Formula	System	Theory	Remark	¹⁷O QCC (C_Q) [MHz]
amorphous multicomponent oxide with In, Ga and Zn cations in a mole ratio of 1:2:1	O atom (bonded to 1 In, 1 Ga and 1 Zn; 3.37 Å from the defect) at an O vacancy holding one H (charge -1; as H on metal; the missing O was bonded to 1 In, 2 Ga and 1 Zn; nearest metals Ga at 1.6 Å, In at 1.8 Å, Ga at 2.1 Å, Zn at 2.6 Å and Zn at 3.6 Å)	HSE06 on r²SCAN geometries	such values missed their lab check; a learned potential made the glass; metals trap two of the electrons, and in HSE06 such forms are almost never as stable as charge +1	4.93
amorphous multicomponent oxide with In, Ga and Zn cations in a mole ratio of 4:2:3	O atom (bonded to 3 In; 3.46 Å from the defect) at interstitial H (charge +1; as a hydroxyl; nearest metals Zn at 2.3 Å, Zn at 2.4 Å, In at 2.7 Å, In at 2.8 Å and Ga at 2.9 Å)	LAK on r²SCAN geometries	such values missed their lab check; a learned potential made the glass; the structure isn't a minimum in HSE06; includes a lasting rearrangement of the glass	5.97